We ran PET-MAD-S 1.6 (machine-learned potential) on InGaBi₂ in P3m1 and found that its elastic constant C44 is 18.68 GPa, its Poisson's ratio (Hill average) is 0.263, its longitudinal speed of sound in a polycrystal is 3.052 km/s, its transverse speed of sound in a polycrystal is 1.730 km/s and its elastic Debye temperature is 174.8 K.

When CdTi₂C in R3m is calculated with PET-OMat-S (machine-learned potential), the elastic constant C44 is 34.22 GPa, the Poisson's ratio (Hill average) is 0.278, the longitudinal speed of sound in a polycrystal is 5.611 km/s, the transverse speed of sound in a polycrystal is 3.113 km/s and the elastic Debye temperature is 416.6 K.

We ran SevenNet-l3i5 (machine-learned potential) on Cd₅SSe₃Te in R3m and found that its elastic constant C44 is 21.25 GPa, its Poisson's ratio (Hill average) is 0.358, its longitudinal speed of sound in a polycrystal is 3.593 km/s, its transverse speed of sound in a polycrystal is 1.690 km/s and its elastic Debye temperature is 196.2 K.

We ran PET-OMat-S (machine-learned potential) on Ba₂SrCaCd in P4/mmm and found that its elastic constant C44 is 3.78 GPa, its Poisson's ratio (Hill average) is 0.318, its longitudinal speed of sound in a polycrystal is 2.468 km/s, its transverse speed of sound in a polycrystal is 1.275 km/s and its elastic Debye temperature is 111.8 K.